{"formula": "Ge0.244Sn0.756", "sg": "Fd-3m", "case": "random alloy", "xc": "r2SCAN meta-GGA", "average Ge–Ge nearest-neighbor distance [Å]": 2.53, "average first-neighbour Ge–Sn interatomic distance [Å]": 2.68, "average Sn–Sn nearest-neighbor distance [Å]": 2.82}
{"formula": "Ti0.25Fe0.75B", "sg": "Pnma", "case": "random alloy", "xc": "r2SCAN meta-GGA", "average first-neighbour Ti–B interatomic distance [Å]": 2.27, "average first-neighbour Fe–B interatomic distance [Å]": 2.21}
{"formula": "Sr₀.₅Ca₀.₅WO₄", "sg": "No. 88", "case": "random alloy", "xc": "r2SCAN meta-GGA", "average first-neighbour Sr–O interatomic distance [Å]": 2.57, "average first-neighbour Ca–O interatomic distance [Å]": 2.49}
{"formula": "LaLu₀.₁₂₅Sc₀.₈₇₅O₃", "sg": "No. 62", "case": "random alloy", "xc": "r2SCAN meta-GGA", "average first-neighbour Lu–O interatomic distance [Å]": 2.18, "average first-neighbour Sc–O interatomic distance [Å]": 2.11}
{"formula": "Al₁.₈₇₅Sc₀.₁₂₅O₃", "sg": "No. 167", "case": "random alloy", "xc": "r2SCAN meta-GGA", "average first-neighbour Al–O interatomic distance [Å]": 1.92, "average first-neighbour Sc–O interatomic distance [Å]": 2.06}
{"formula": "Sc₀.₇₅Y₀.₂₅VO₄", "sg": "No. 141", "case": "random alloy", "xc": "r2SCAN meta-GGA", "average first-neighbour Sc–O interatomic distance [Å]": 2.26, "average first-neighbour Y–O interatomic distance [Å]": 2.35}
{"formula": "CuAl0.5In0.5Se2", "sg": "I-42d", "case": "random alloy", "xc": "r2SCAN meta-GGA", "average first-neighbour Al–Se interatomic distance [Å]": 2.42, "average first-neighbour In–Se interatomic distance [Å]": 2.60}
{"formula": "Zn₀.₂₅Mg₀.₇₅TiO₃", "sg": "No. 148", "case": "random alloy", "xc": "r2SCAN meta-GGA", "average first-neighbour Zn–O interatomic distance [Å]": 2.12, "average first-neighbour Mg–O interatomic distance [Å]": 2.10}
{"formula": "Sc₀.₂₅Y₀.₇₅AlO₃", "sg": "No. 62", "case": "random alloy", "xc": "r2SCAN meta-GGA", "average first-neighbour Sc–O interatomic distance [Å]": 2.32, "average first-neighbour Y–O interatomic distance [Å]": 2.39}
{"formula": "SrAl3In", "sg": "I4/mmm", "case": "random alloy", "xc": "r2SCAN meta-GGA", "average Al–Al nearest-neighbor distance [Å]": 2.69, "average first-neighbour Al–In interatomic distance [Å]": 2.79, "average In–In nearest-neighbor distance [Å]": 2.89}
{"formula": "Cu₀.₃₇₅Ag₀.₆₂₅GaSe₂", "sg": "No. 122", "case": "random alloy", "xc": "r2SCAN meta-GGA", "average first-neighbour Cu–Se interatomic distance [Å]": 2.44, "average first-neighbour Ag–Se interatomic distance [Å]": 2.63}
{"formula": "Ag₀.₂₅Cu₁.₇₅CdSiS₄", "sg": "No. 31", "case": "random alloy", "xc": "r2SCAN meta-GGA", "average first-neighbour Ag–S interatomic distance [Å]": 2.50, "average first-neighbour Cu–S interatomic distance [Å]": 2.31}
{"formula": "AgAl₀.₇₅Ga₀.₂₅Se₂", "sg": "No. 122", "case": "random alloy", "xc": "r2SCAN meta-GGA", "average first-neighbour Al–Se interatomic distance [Å]": 2.40, "average first-neighbour Ga–Se interatomic distance [Å]": 2.42}
{"formula": "HfN₀.₅C₀.₅", "sg": "No. 225", "case": "random alloy", "xc": "r2SCAN meta-GGA", "average first-neighbour Hf–N interatomic distance [Å]": 2.31, "average first-neighbour Hf–C interatomic distance [Å]": 2.28}
{"formula": "V₀.₇₅Cr₀.₂₅O₂", "sg": "No. 51", "case": "random alloy", "xc": "r2SCAN+U", "average first-neighbour V–O interatomic distance [Å]": 1.93, "average first-neighbour Cr–O interatomic distance [Å]": 1.97}
{"formula": "MgSi₀.₂₅Ge₀.₇₅P₂", "sg": "No. 122", "case": "random alloy", "xc": "r2SCAN meta-GGA", "average first-neighbour Si–P interatomic distance [Å]": 2.26, "average first-neighbour Ge–P interatomic distance [Å]": 2.33}